{"compound": "amorphous ZrO2 on an amorphous Al2O3 substrate", "system": "Zr atom (bonded to 5 O at 2.03 to 2.14 Å; 2.1 Å from the defect's centre; 0.9 Å into the amorphous ZrO2 from the interface) at an O vacancy (charge 0; 1.9 Å into the amorphous ZrO2 from the interface) in a stack", "method": "HSE06 hybrid DFT", "remark": "one small model of the interface", "IAO atomic charge of zirconium in the electronic ground state [e]": 1.37}
{"compound": "orthorhombic Hf0.5Zr0.5O2(100) film on an amorphous SiO2 substrate", "system": "Zr atom (bonded to 6 O at 1.99 to 2.26 Å; 2.1 Å from the defect's centre; 4.1 Å into the orthorhombic Hf0.5Zr0.5O2 from the interface) at an O vacancy (charge 0; 5.9 Å into the orthorhombic Hf0.5Zr0.5O2 from the interface) in a stack", "method": "HSE06 hybrid DFT", "remark": "one small model of the interface; the alloy is an ordered stand-in", "IAO atomic charge of zirconium in the electronic ground state [e]": 1.37}